DFT results

r2SCAN meta-GGA gives YVB4 (space group P6/mmm) a ρ × λ (worst axis) of 33.8 ×10⁻¹⁶ Ω m².
r2SCAN meta-GGA predicts that tetragonal MnGeOS (space group #129) has a ρ × λ (worst axis) of 101 ×10⁻¹⁶ Ω m².
r2SCAN meta-GGA predicts that Zr4GaSi (space group P4/mcc) has a ρ × λ (worst axis) of 16.9 ×10⁻¹⁶ Ω m².
r2SCAN meta-GGA gives monoclinic La8CoIrAu2 intermetallic (space group #10) a ρ × λ (worst axis) of 27.1 ×10⁻¹⁶ Ω m².
r2SCAN meta-GGA predicts that tetragonal CrRh5Ir2 intermetallic (space group #139) has a ρ × λ (worst axis) of 6.31 ×10⁻¹⁶ Ω m² and a degree of spin polarization of the current of 44 %.
r2SCAN meta-GGA gives Fr2Au2Tl (space group C2/c) a ρ × λ (worst axis) of 83.0 ×10⁻¹⁶ Ω m².
r2SCAN meta-GGA gives hexagonal LaPd3Al2 intermetallic (space group #191) a ρ × λ (worst axis) of 19.4 ×10⁻¹⁶ Ω m².
r2SCAN meta-GGA gives hexagonal VTiGeC (space group #186) a ρ × λ (worst axis) of 16.2 ×10⁻¹⁶ Ω m² and a degree of spin polarization of the current of -19 %.
r2SCAN meta-GGA predicts that tetragonal Y2TiIr4Ga3 intermetallic (space group #115) has a ρ × λ (worst axis) of 36.8 ×10⁻¹⁶ Ω m².
r2SCAN meta-GGA gives orthorhombic LaMgNiGa2 intermetallic (space group #44) a ρ × λ (worst axis) of 15.9 ×10⁻¹⁶ Ω m².
r2SCAN meta-GGA gives orthorhombic titanium niobium boride TiNb4B6 (space group #65) a ρ × λ (worst axis) of 19.2 ×10⁻¹⁶ Ω m².
r2SCAN meta-GGA gives Sc2HfPd3Ge3 (space group Amm2) a ρ × λ (worst axis) of 32.5 ×10⁻¹⁶ Ω m².
r2SCAN meta-GGA gives orthorhombic PdPt5Sn2 intermetallic (space group #55) a ρ × λ (worst axis) of 48.0 ×10⁻¹⁶ Ω m².
r2SCAN meta-GGA gives tetragonal calcium manganese platinum germanide Ca2MnPt4Ge3 (space group #115) a ρ × λ (worst axis) of 41.1 ×10⁻¹⁶ Ω m².
r2SCAN meta-GGA predicts that hexagonal gadolinium osmium aluminum germanide Gd3OsAl3Ge2 (space group #189) has a ρ × λ (worst axis) of 47.9 ×10⁻¹⁶ Ω m² and a degree of spin polarization of the current of 26 %.
r2SCAN meta-GGA predicts that rhombohedral calcium aluminum silicide Ca2Al3Si (space group #166) has a ρ × λ (worst axis) of 17.2 ×10⁻¹⁶ Ω m².